DFT results

Calculations on a surface Mo atom (bonded to 10 Mo, and to 2 C of the adsorbate; level with the adsorbate-free surface's top heavy atom) beside intact adsorbed W(CO)6 on clean Mo(110) surface (coverage 0.89 per nm²) with RPBE ΔSCF on r2SCAN+rVV10 geometries (remark: its lab check passed, but had no case like this; partly dissociated, with a bond stretched by over 18%) yield a core-level Mo 3d5/2 binding energy (from the Fermi level, calibrated to one measured line) of 227.59 eV and a core-level Mo 3d5/2 binding-energy shift (relative to the substrate's own line) of -0.31 eV.